DFT results

a free-standing (001) film of 6 cation layers cut from tetragonal (P42/nmc) Hf0.5Zr0.5O2, indexed on a 3.6 × 3.6 × 5.2 Å cell, Hf and Zr in alternate planes, with 2 HCl taken up on each face per 26 Å² cell | HSE06 on r2SCAN+rVV10 geometries (remark: not checked against measurements; sensitive to the arrangement of H) | absolute vacuum-level difference between the two surfaces 0.00 eV | ionisation potential shift relative to the clean slab (measured from the bulk valence band maximum, averaged over the two faces) 1.03 eV